Simulation summary

Within LAK with a full core hole on r²SCAN geometries, an O atom (neighbours Ga at 1.77 Å (which has 4 O), Ga at 1.85 Å (3 O), Zn at 2.20 Å (5 O); 3.14 Å from the defect) at an O vacancy (charge 0; the missing O was bonded to 2 Ga and 2 Zn; nearest metals Ga at 1.6 Å, Ga at 1.8 Å, Zn at 2.5 Å, Zn at 2.6 Å and Zn at 2.8 Å) in amorphous Ga-Zn-O with Ga:Zn = 2:1 (broadening of 1 eV, energy axis shifted so the ZnO peak matches experiment) (remark: such values missed their lab check; a learned potential made the glass) is found to have an onset energy of the oxygen K-edge NEXAFS spectrum at the 0.25 Mb level of 531.49 eV, a centroid energy of the O K-edge absorption spectrum between 528 and 548 eV of 538.88 eV, an O K-edge XAS peak position (1st of 4 peaks) of 533.7 eV, an O K-edge photoabsorption peak location (no. 2 of 4) of 535.7 eV, a position of the 3rd of 4 oxygen K-edge X-ray absorption peaks of 538.1 eV and an O K-edge XAS peak position (4th of 4 peaks) of 546.6 eV.
Within r²SCAN with a full core hole, an O atom (neighbours Zn at 1.95 Å (which has 4 O), Zn at 1.98 Å (4 O), Zn at 1.98 Å (4 O), Zn at 1.99 Å (4 O)) in amorphous mixed oxide of indium, gallium and zinc in the atomic proportions 1:1:4 (quenched configuration 2, free of defects, after an energy-lowering rearrangement, broadening width 1 eV, measured ZnO peak used as the energy calibration standard) (remark: such values missed their lab check; a learned potential made the glass) is found to have an onset energy of the oxygen K-edge NEXAFS spectrum at the 0.25 Mb level of 532.23 eV, a centroid energy of the O K-edge absorption spectrum between 528 and 548 eV of 538.65 eV, an O K-edge XAS peak position (1st of 4 peaks) of 535.2 eV, an O K-edge photoabsorption peak location (no. 2 of 4) of 537.2 eV, a position of the 3rd of 4 oxygen K-edge X-ray absorption peaks of 542.8 eV and an O K-edge XAS peak position (4th of 4 peaks) of 545.1 eV.
An O atom (neighbours In at 2.01 Å (which has 6 O), In at 2.10 Å (5 O), In at 2.14 Å (6 O)) in amorphous In2O3 (defect-free, quenched sample 5, 1 eV broadening, energy scale calibrated to ZnO's measured peak) was studied in r²SCAN with a full core hole (remark: such values missed their lab check; a learned potential made the glass), where its onset energy of the oxygen K-edge NEXAFS spectrum at the 0.25 Mb level equals 531.46 eV, its centroid energy of the O K-edge absorption spectrum between 528 and 548 eV equals 538.19 eV, its O K-edge XAS peak position (1st of 2 peaks) equals 533.7 eV and its O K-edge photoabsorption peak location (no. 2 of 2) equals 536.2 eV.
An O atom (neighbours Ga at 1.89 Å (which has 4 O), Ga at 1.91 Å (4 O), Ga at 1.91 Å (4 O)) in amorphous Ga-Zn-O with Ga:Zn = 5:1 (defect-free, melt-quenched sample 4, broadened by 1 eV, energy scale aligned to the experimental peak of ZnO) was studied in r²SCAN with a full core hole (remark: such values missed their lab check; a learned potential made the glass), where its onset energy of the oxygen K-edge NEXAFS spectrum at the 0.25 Mb level equals 533.43 eV, its centroid energy of the O K-edge absorption spectrum between 528 and 548 eV equals 538.54 eV, its O K-edge XAS peak position (1st of 3 peaks) equals 534.7 eV, its O K-edge photoabsorption peak location (no. 2 of 3) equals 537.2 eV and its position of the 3rd of 3 oxygen K-edge X-ray absorption peaks equals 545.6 eV.
An O atom (neighbours Zn at 1.89 Å (which has 4 O), Zn at 2.01 Å (4 O), In at 2.07 Å (5 O)) in low-density a-InGaZnO₄ model with ρ = 4.75 g·cm⁻³ (defect-free, melt-quenched sample 7, broadened by 1 eV, energy scale aligned to the experimental peak of ZnO) was studied in r²SCAN with half a core hole (remark: such values missed their lab check; a learned potential made the glass), where its onset energy of the oxygen K-edge NEXAFS spectrum at the 0.25 Mb level equals 531.01 eV, its centroid energy of the O K-edge absorption spectrum between 528 and 548 eV equals 538.49 eV, its O K-edge XAS peak position (1st of 2 peaks) equals 534.3 eV and its O K-edge photoabsorption peak location (no. 2 of 2) equals 541.2 eV.
The O atom (of those within 4 Å) whose 1s level changes most at an O vacancy (charge 0) in amorphous mixed oxide of indium, gallium and zinc in the atomic proportions 1:3:6 was studied in LAK with a full core hole on r²SCAN geometries (remark: such values missed their lab check; a learned potential made the glass; some sites may ionize in a larger cell; some sites include a lasting rearrangement of the glass), where its ⟨E_onset⟩ of the O K edge (mean of 33 sites, σ_abs = 0.25 Mb, broadening 1 eV, aligned to exp. ZnO peak) equals 531.81 eV, its 33-site minimum of the O K-shell photoabsorption threshold E_th (0.25 Mb crossing, 1 eV smearing, calibrated to the experimental ZnO peak position) equals 530.56 eV, its max E_onset of the O K edge (33 sites, σ_abs = 0.25 Mb, broadening 1 eV, aligned to exp. ZnO peak) equals 532.95 eV, its O K-edge onset std. dev. (1σ, 33 sites) equals 0.53 eV and its site-averaged oxygen K-edge X-ray absorption onset for the 3 atoms bound to 1 gallium and 2 zinc (taken at 0.25 Mb after 1 eV broadening and calibration to the experimental peak of ZnO) equals 532.00 eV.
An O atom (neighbours Ga at 1.80 Å (which has 4 O), In at 2.15 Å (6 O), In at 2.22 Å (6 O); 2.6 Å from the defect) at an O vacancy (charge 0; the missing O was bonded to 1 In, 2 Ga and 1 Zn; nearest metals Ga at 1.8 Å, In at 1.8 Å, Zn at 2.5 Å, Ga at 2.5 Å and Ga at 3.5 Å) in amorphous mixed oxide of indium, gallium and zinc in the atomic proportions 3:2:1 (broadening of 1 eV, energy axis shifted so the ZnO peak matches experiment) was studied in r²SCAN with a full core hole (remark: such values missed their lab check; a learned potential made the glass), where its onset energy of the oxygen K-edge NEXAFS spectrum at the 0.25 Mb level equals 531.76 eV, its centroid energy of the O K-edge absorption spectrum between 528 and 548 eV equals 538.39 eV, its O K-edge XAS peak position (1st of 3 peaks) equals 533.8 eV, its O K-edge photoabsorption peak location (no. 2 of 3) equals 536.6 eV and its position of the 3rd of 3 oxygen K-edge X-ray absorption peaks equals 545.0 eV.
An O atom (neighbours Zn at 2.01 Å (which has 4 O), Zn at 2.05 Å (4 O), Zn at 2.06 Å (4 O), In at 2.18 Å (5 O)) in amorphous In-Zn-O with In:Zn = 1:3 (defect-free, melt-quenched sample 5, broadened by 1 eV, energy scale aligned to the experimental peak of ZnO) was studied in LAK with a full core hole on r²SCAN geometries (remark: such values missed their lab check; a learned potential made the glass), where its onset energy of the oxygen K-edge NEXAFS spectrum at the 0.25 Mb level equals 531.50 eV, its centroid energy of the O K-edge absorption spectrum between 528 and 548 eV equals 538.42 eV, its O K-edge XAS peak position (1st of 3 peaks) equals 533.5 eV, its O K-edge photoabsorption peak location (no. 2 of 3) equals 538.9 eV and its position of the 3rd of 3 oxygen K-edge X-ray absorption peaks equals 544.1 eV.
An O atom (of a hydroxyl; neighbours In at 2.23 Å (which has 6 O), In at 2.24 Å (6 O), Zn at 2.34 Å (6 O); H at 0.974 Å; 0.97 Å from the defect) at interstitial H (charge +1; as a hydroxyl; nearest metals In at 2.4 Å, Zn at 2.5 Å, Zn at 2.6 Å, In at 2.6 Å and In at 2.6 Å) in amorphous mixed oxide of indium, gallium and zinc in the atomic proportions 3:1:1 (broadening of 1 eV, energy axis shifted so the ZnO peak matches experiment) was studied in LAK with a full core hole on r²SCAN geometries (remark: such values missed their lab check; a learned potential made the glass), where its onset energy of the oxygen K-edge NEXAFS spectrum at the 0.25 Mb level equals 533.16 eV, its centroid energy of the O K-edge absorption spectrum between 528 and 548 eV equals 539.30 eV, its O K-edge XAS peak position (1st of 2 peaks) equals 534.9 eV and its O K-edge photoabsorption peak location (no. 2 of 2) equals 539.9 eV.
Within r²SCAN with a full core hole, an O atom (neighbours Ga at 1.88 Å (which has 5 O), Ga at 2.01 Å (5 O), Ga at 2.03 Å (5 O), Zn at 2.18 Å (5 O)) in amorphous mixed oxide of indium, gallium and zinc in the atomic proportions 1:3:2 (defect-free, melt-quenched sample 7, broadened by 1 eV, energy scale aligned to the experimental peak of ZnO) (remark: such values missed their lab check; a learned potential made the glass) is found to have an onset energy of the oxygen K-edge NEXAFS spectrum at the 0.25 Mb level of 532.83 eV, a centroid energy of the O K-edge absorption spectrum between 528 and 548 eV of 539.00 eV, an O K-edge XAS peak position (1st of 2 peaks) of 534.5 eV and an O K-edge photoabsorption peak location (no. 2 of 2) of 540.2 eV.
Within LAK with a full core hole on r²SCAN geometries, an O atom (neighbours In at 2.04 Å (which has 5 O), In at 2.08 Å (5 O), In at 2.20 Å (6 O)) in amorphous In-Zn-O with In:Zn = 5:1 (defect-free, melt-quenched sample 5, broadened by 1 eV, energy scale aligned to the experimental peak of ZnO) (remark: such values missed their lab check; a learned potential made the glass) is found to have an onset energy of the oxygen K-edge NEXAFS spectrum at the 0.25 Mb level of 530.99 eV, a centroid energy of the O K-edge absorption spectrum between 528 and 548 eV of 538.34 eV, an O K-edge XAS peak position (1st of 5 peaks) of 533.1 eV, an O K-edge photoabsorption peak location (no. 2 of 5) of 537.1 eV, a position of the 3rd of 5 oxygen K-edge X-ray absorption peaks of 539.2 eV and an O K-edge XAS peak position (4th of 5 peaks) of 543.8 eV.
An O atom (neighbours Ga at 1.86 Å (which has 4 O), In at 2.05 Å (5 O), Ga at 2.23 Å (5 O)) in amorphous In-Ga-Zn oxide (In:Ga:Zn = 2:3:1) (defect-free, quenched sample 6, 1 eV broadening, energy scale calibrated to ZnO's measured peak) was studied in r²SCAN with a full core hole (remark: such values missed their lab check; a learned potential made the glass), where its onset energy of the oxygen K-edge NEXAFS spectrum at the 0.25 Mb level equals 531.72 eV, its centroid energy of the O K-edge absorption spectrum between 528 and 548 eV equals 538.20 eV, its O K-edge XAS peak position (1st of 3 peaks) equals 533.9 eV, its O K-edge photoabsorption peak location (no. 2 of 3) equals 536.3 eV and its position of the 3rd of 3 oxygen K-edge X-ray absorption peaks equals 545.1 eV.
Within r²SCAN with half a core hole, an O atom (neighbours Ga at 1.85 Å (which has 4 O), Ga at 1.89 Å (4 O), Ga at 1.98 Å (3 O); 3.07 Å from the defect) at an O vacancy (charge 0; the missing O was bonded to 1 Ga and 3 Zn; nearest metals Zn at 1.6 Å, Ga at 1.6 Å, Zn at 1.8 Å, Ga at 3.0 Å and Zn at 3.0 Å) in amorphous Ga-Zn oxide (Ga:Zn = 1:1) (1 eV broadening, energy scale calibrated to ZnO's measured peak) (remark: such values missed their lab check; a learned potential made the glass) is found to have an onset energy of the oxygen K-edge NEXAFS spectrum at the 0.25 Mb level of 532.60 eV, a centroid energy of the O K-edge absorption spectrum between 528 and 548 eV of 539.10 eV and a position of the only O K-edge absorption peak of 537.9 eV.
Within r²SCAN with half a core hole, an O atom (neighbours Ga at 1.84 Å (which has 4 O), Ga at 1.87 Å (4 O), Ga at 2.13 Å (6 O)) in amorphous mixed oxide of indium, gallium and zinc in the atomic proportions 1:4:1 (defect-free, melt-quenched sample 8, broadened by 1 eV, energy scale aligned to the experimental peak of ZnO) (remark: such values missed their lab check; a learned potential made the glass) is found to have an onset energy of the oxygen K-edge NEXAFS spectrum at the 0.25 Mb level of 532.49 eV, a centroid energy of the O K-edge absorption spectrum between 528 and 548 eV of 539.11 eV, an O K-edge XAS peak position (1st of 5 peaks) of 534.4 eV, an O K-edge photoabsorption peak location (no. 2 of 5) of 536.8 eV, a position of the 3rd of 5 oxygen K-edge X-ray absorption peaks of 540.0 eV and an O K-edge XAS peak position (4th of 5 peaks) of 541.6 eV.
Within r²SCAN with a full core hole, an O atom (neighbours Zn at 2.03 Å (which has 4 O), In at 2.14 Å (5 O), In at 2.25 Å (6 O), In at 2.29 Å (6 O); 2.67 Å from the defect) at an O vacancy (charge 0; the missing O was bonded to 3 In and 1 Zn; nearest metals In at 1.7 Å, In at 2.2 Å, Zn at 2.3 Å, In at 2.7 Å and Zn at 3.4 Å) in amorphous In-Zn-O with In:Zn = 2:1 (broadening of 1 eV, energy axis shifted so the ZnO peak matches experiment) (remark: such values missed their lab check; a learned potential made the glass; it may ionize in a larger cell) is found to have an onset energy of the oxygen K-edge NEXAFS spectrum at the 0.25 Mb level of 531.65 eV, a centroid energy of the O K-edge absorption spectrum between 528 and 548 eV of 538.04 eV, an O K-edge XAS peak position (1st of 2 peaks) of 533.4 eV and an O K-edge photoabsorption peak location (no. 2 of 2) of 537.7 eV.
An O atom (neighbours Zn at 1.89 Å (which has 3 O), Ga at 1.90 Å (5 O), In at 2.12 Å (6 O)) in amorphous mixed oxide of indium, gallium and zinc in the atomic proportions 2:1:3 (defect-free, melt-quenched sample 7, broadened by 1 eV, energy scale aligned to the experimental peak of ZnO) was studied in r²SCAN with a full core hole (remark: such values missed their lab check; a learned potential made the glass), where its onset energy of the oxygen K-edge NEXAFS spectrum at the 0.25 Mb level equals 531.75 eV, its centroid energy of the O K-edge absorption spectrum between 528 and 548 eV equals 538.52 eV, its O K-edge XAS peak position (1st of 4 peaks) equals 533.1 eV, its O K-edge photoabsorption peak location (no. 2 of 4) equals 536.3 eV, its position of the 3rd of 4 oxygen K-edge X-ray absorption peaks equals 538.3 eV and its O K-edge XAS peak position (4th of 4 peaks) equals 546.9 eV.
Within LAK with a full core hole on r²SCAN geometries, an O atom (neighbours Ga at 1.84 Å (which has 4 O), Ga at 1.88 Å (4 O), Zn at 1.95 Å (4 O)) in amorphous mixed oxide of indium, gallium and zinc in the atomic proportions 1:1:2 (defect-free, melt-quenched sample 7, broadened by 1 eV, energy scale aligned to the experimental peak of ZnO) (remark: such values missed their lab check; a learned potential made the glass) is found to have an onset energy of the oxygen K-edge NEXAFS spectrum at the 0.25 Mb level of 532.43 eV, a centroid energy of the O K-edge absorption spectrum between 528 and 548 eV of 538.70 eV, an O K-edge XAS peak position (1st of 2 peaks) of 534.6 eV and an O K-edge photoabsorption peak location (no. 2 of 2) of 540.8 eV.
Within r²SCAN with a full core hole, an O atom (neighbours Ga at 1.90 Å (which has 4 O), Ga at 1.93 Å (4 O), Ga at 1.97 Å (4 O); 1.5 Å from the defect) at an O vacancy (charge +2; the missing O was bonded to 3 Ga; nearest metals Ga at 1.4 Å, Ga at 2.2 Å, Ga at 2.4 Å, Ga at 3.4 Å and Ga at 3.5 Å) in amorphous In-Ga-O with In:Ga = 1:5 (broadening of 1 eV, energy axis shifted so the ZnO peak matches experiment) (remark: such values missed their lab check; a learned potential made the glass; the structure isn't a minimum in HSE06; includes a lasting rearrangement of the glass) is found to have an onset energy of the oxygen K-edge NEXAFS spectrum at the 0.25 Mb level of 532.72 eV, a centroid energy of the O K-edge absorption spectrum between 528 and 548 eV of 538.47 eV, an O K-edge XAS peak position (1st of 3 peaks) of 535.2 eV, an O K-edge photoabsorption peak location (no. 2 of 3) of 537.5 eV and a position of the 3rd of 3 oxygen K-edge X-ray absorption peaks of 546.0 eV.
Within LAK with a full core hole on r²SCAN geometries, an O atom (neighbours Zn at 1.93 Å (which has 3 O), Zn at 1.97 Å (4 O), Zn at 2.01 Å (4 O), Zn at 2.02 Å (4 O); 2.79 Å from the defect) at an O vacancy (charge 0; the missing O was bonded to 5 Zn; nearest metals Zn at 1.9 Å, Zn at 2.0 Å, Zn at 2.1 Å, Zn at 2.4 Å and Zn at 2.6 Å) in amorphous Ga-Zn-O with Ga:Zn = 1:5 (broadening of 1 eV, energy axis shifted so the ZnO peak matches experiment) (remark: such values missed their lab check; a learned potential made the glass) is found to have an onset energy of the oxygen K-edge NEXAFS spectrum at the 0.25 Mb level of 531.76 eV, a centroid energy of the O K-edge absorption spectrum between 528 and 548 eV of 538.55 eV, an O K-edge XAS peak position (1st of 3 peaks) of 534.1 eV, an O K-edge photoabsorption peak location (no. 2 of 3) of 536.3 eV and a position of the 3rd of 3 oxygen K-edge X-ray absorption peaks of 545.1 eV.